Formula, Space group, Functional, Result
SrCuF4, Cmc21, DFT-r2SCAN, theoretical minimum direct band gap 1.39 eV
Ba5Sr4In4, I4/m, DFT-r2SCAN, average Bader volume of Ba 37.8 Å³; average Bader volume of Sr 28.0 Å³; average Bader volume of In 64.8 Å³